Computed values

Q: What does HSE give for ordered Sc0.875Al0.125N (Fmm2, no. 42)?
A: The theoretical Eg is 1.68 eV.